Simulation summary

quartz (SiO2) [P3_221], Re_Si, charge +1, spin 1, about C2 symmetry, nucleus: Si with 4 O at 1.60 to 1.66 Å, 3.21 Å from the atom with the most spin, mean of 2 alike by PBEsol on HSE06 geometries => N↑ − N↓ in the atom's Voronoi cell 0.011 electrons
gaseous CuS, name: copper monosulfide by G0W0@ωB97X-D3(BJ)//ωB97X-D3(BJ) (remark: not checked against measurements) => E_B of occupied level 1 (numbered from the HOMO, degenerate levels grouped) 8.5 eV, E_B of occupied level 2 (numbered from the HOMO, degenerate levels grouped) 8.9 eV, E_B of occupied level 3 (numbered from the HOMO, degenerate levels grouped) 9.4 eV, E_B of occupied level 4 (numbered from the HOMO, degenerate levels grouped) 9.8 eV, E_B of occupied level 5 (numbered from the HOMO, degenerate levels grouped) 11.0 eV, E_B of occupied level 6 (numbered from the HOMO, degenerate levels grouped) 11.4 eV
amorphous Al2O3 with 7.2 F atoms/nm², Cl atom (bonded to Ta, and to Al of the surface; Cl-Ta 2.62 Å, Cl-surface Al 2.19 Å) of intact adsorbed TaCl5, coverage 0.90 per nm² by r²SCAN ΔSCF on r²SCAN+rVV10 geometries (remark: not checked against measurements; one small patch, and a learned potential made the glass; the surface is metastable, as it has a lower form; a bond of the surface opens) => Cl 2p3/2 core-level shift vs. the mean of the 5 Cl atoms bonded to Ta in gas-phase TaCl5 0.09 eV, initial-state contribution to the Cl 2p3/2 XPS shift relative to Cl bonded to Ta in the isolated TaCl5 molecule, averaged over 5 such atoms 0.62 eV, final-state (screening) contribution to the Cl 2p3/2 binding-energy shift relative to Cl bonded to Ta in gaseous TaCl5, averaged over 5 such atoms -0.53 eV
bare monoclinic HfO2(-111), band of the antisymmetric C-H stretch of CH3 bonded to Si (5 modes per cell) at the reacting site after the step SiMe3Cl → SiMe3* + Cl*, 1.3 nm² cell by PBEsol (remark: the product may have lower forms) => avg. bond length (stretching bonds) 1.104 Å
amorphous oxide of In and Zn in the atomic ratio 2:1, H atom (neighbours Zn at 1.82 Å (which has 4 O), In at 1.98 Å (5 O); nearest O at 2.27 and 2.45 Å; H at 1.260 Å) at two interstitial H from a split H2 (charge 0; as one H on metal and a hydroxyl; the metals nearest to either H are Zn at 1.8 Å, In at 2.0 Å, Zn at 2.5 Å, In at 2.6 Å and In at 2.6 Å) by LAK on r²SCAN geometries (remark: such values missed their lab check, which had only other elements; a learned potential made the glass) => C_Q (e²qQ/h) of ²H -0.032 MHz, asymmetry η_Q of the quadrupole coupling tensor 0.35
rutile GeO2 [P4_2/mnm], Rh_Ge, charge +1, spin 1, about D2h symmetry, nucleus: Ge with 6 O at 1.87 to 1.95 Å, 3.47 Å from the atom with the most spin, mean of 4 alike by DD-PBE0 on HSE06 geometries (remark: the isotropic part lacks core polarization) => ⁷³Ge Fermi contact hyperfine interaction 0.95 MHz, ⁷³Ge dipolar hyperfine constant T (A∥ = a_iso + 2T) -0.03 MHz
intermediate of the gas-phase ligand exchange Hf(N(CH3)2)4 + BCl3 → Hf(N(CH3)2)3Cl + BCl2N(CH3)2, singlet, with both the old and the new bonds by ωB97X-D3(BJ) => B–N separation for the bond created by the reaction 1.53 Å, boron-nitrogen bond order from Mayer analysis for the bond that the reaction forms 0.96
SiMe3Cl adsorbed on TiN(111), with a full layer of F in the places of the next N, coverage 1.08 per nm², intact by rev-vdW-DF2 (remark: not checked against measurements; an idealized termination; at best metastable, as a reacted form is lower in r2SCAN+rVV10) => energy of adsorption, negative when adsorption is favorable -0.30 eV
β-Si3N4(0001) slab with 6.0 NH2 and 6.0 NH surface sites per nm², reaction Si-N-H* + Si2Cl6 → Si-N-Si(SiCl3)Cl2* + HCl (next cycle's ligand exchange; following N-H* + SiCl4 → N-SiCl3* + HCl and then N-SiCl3* + NH3 → N-SiCl2(NH2)* + HCl and then N-SiCl2(NH2)* + NH3 → N-SiCl(NH2)2* + HCl and then N-SiCl(NH2)2* + NH3 → N-Si(NH2)3* + HCl; the grafted Si is bonded to one NH of the surface; SiCl3 = trichlorosilyl), 1.50 nm² cell by r²SCAN+rVV10 => Hirshfeld charge on the reacting H atom in the transition state 0.06 e, Hirshfeld charge on the reacting Si atom in the transition state 0.32 e, Hirshfeld charge on the reacting Cl atom in the transition state -0.22 e, vacuum-referenced highest occupied level of the reacted slab once any volatile product has desorbed -5.04 eV, vacuum-aligned lowest empty level of the slab after reaction and purge of any gaseous product -1.62 eV
amorphous mixed oxide of indium, gallium and zinc in the atomic proportions 1:4:1, O atom (bonded to 2 In, 1 Ga and 1 Zn; 3.42 Å from the defect) at an O vacancy (charge 0; the missing O was bonded to 2 Ga; nearest metals Ga at 1.7 Å, Ga at 1.7 Å, Zn at 2.7 Å, Ga at 2.9 Å and Zn at 3.1 Å) by r2SCAN (remark: such values missed their lab check; a learned potential made the glass) => oxygen-17 quadrupolar coupling C_Q -3.31 MHz, asymmetry η_Q of the quadrupole coupling tensor 0.71
reaction Ni(tmeda)Cl2* → NiCl2* + tmeda* on Al/Ni-terminated NiAl(110) precovered with 6.1 Cl per nm², 1.64 nm² cell, tmeda: tetramethylethylenediamine by r²SCAN+rVV10//rev-vdW-DF2 (remark: the same calculation in rev-vdW-DF2 missed its lab check on clean surfaces' barriers; the barrier may be too high, as the path starts above the reactants' lowest state; the search may have missed a lower arrangement of the layer; the path may rise further; only an estimate, as no saddle converged; may be bound too weakly, as this method favours another spin) => activation energy from the adsorbed reactant 0.52 eV
Si, (Sb_Si–Se_Si) defect complex, charge 0, spin 1/2, about C3v symmetry, nucleus: Si with 3 Si at 2.33 to 2.34 Å and 1 Se at 2.42 Å, with the most spin, mean of 3 alike by HSE06 (remark: probably depends on the cell's size) => N↑ − N↓ in the atom's Voronoi cell 0.103 electrons, PAW-sphere s spin population of the atom 0.003 electrons, N_p↑ − N_p↓ in the atom's PAW sphere 0.034 electrons